BaLa3Ti4O12 in P1
functional: r2SCAN+U shifted to the HSE06 gap
refractive index n for 589 nm light polarised at 3° to the c axis: 1.41
n(589 nm) at 42° from the a axis: 1.36
index of refraction at 42° to the b-axis for a wavelength of 589 nm: 2.29